DFT results

1. one Ne atom on free-standing monolayer 1H-WSe2 with one Se vacancy in the upper face: transition-state theory on rev-vdW-DF2 on r2SCAN+rVV10 geometries (remark: not checked against measurements; bonds of the sheet break open; new bonds form within the sheet; rough, by a factor of ten or more; no tunnelling) log10(k/s⁻¹) for crossing the permeation barrier, per pore, from the gas at 1 bar and 25 °C -111.3, log10(k/s⁻¹) for crossing the permeation barrier, per pore, from the gas at 1 bar and 400 °C -45.8